Calculations on a hexagonal CaLa4O13Si3(10-10) slab in P63, No. 173 (O termination above O and SiO, from the bulk band edges) with HSE06 yield an electron affinity (EA) of 1.23 eV.
With r²SCAN+U, we obtain for a cubic CrO6Sr2Ta(111) slab in Fm-3m, No. 225 (a half-occupied layer of Cr termination above SrO3, from the bulk band edges) an electron affinity (EA) of 1.42 eV.
Calculations on a monoclinic AlC4LiN8Sr2(001) slab in C2/c, No. 15 (a half-occupied layer of N termination above C, from the bulk band edges) with r2SCAN yield an electron affinity (EA) of 1.68 eV.
With HSE06, we obtain for the (11-20) surface of 4H-ZnS in P63mc (ending in ZnS over ZnS, from the bulk band edges) an electron affinity (EA) of 3.36 eV. In experiments on ZnS (cubic, F-43m), the electron affinity is 3.9 eV (298 K).
Calculations on a monoclinic Ag3P7Sn(010) slab in P21/m, No. 11 (a half-occupied layer of AgSnP termination above Ag, from the bulk band edges) with HSE06 yield an electron affinity (EA) of 3.77 eV.
With r2SCAN, we obtain for the (0001) surface of Li7NbO6 in R3 (ending in 3 Li over 3 O and Nb, from the bulk band edges) an electron affinity (EA) of 0.33 eV.
Calculations on the (001) surface plane of karrooite (magnesium dititanate) in Cmcm, No. 63 (O termination above TiO, from the bulk band edges) with HSE06 yield an electron affinity (EA) of 3.58 eV.
Calculations on an orthorhombic BF7Sn2(100) slab in Pnma, No. 62 (2 F termination above SnB, F, 2 F, F and F, from the bulk band edges) with r²SCAN+rVV10 yield an electron affinity (EA) of 2.63 eV.
With HSE06, we obtain for a rutile germanium dioxide(210) slab in P42/mnm, No. 136 (O termination above Ge, from the bulk band edges) an electron affinity (EA) of 5.38 eV.
With HSE06, we obtain for a triclinic CuDy2O14S2Te2(001) slab in P-1, No. 2 (Dy termination above O, from the bulk band edges) (remark: 4f levels left out) an electron affinity (EA) of 3.83 eV.
Calculations on the (111) surface of Cs2HfI6 in Fm-3m (ending in CsI3 over Hf, from the bulk band edges) with r²SCAN+rVV10 yield an electron affinity (EA) of 3.34 eV.
With HSE06, we obtain for a monoclinic CuNbO3(110) slab in C2/m, No. 12 (O termination above O and NbO, from the bulk band edges) an electron affinity (EA) of 4.83 eV.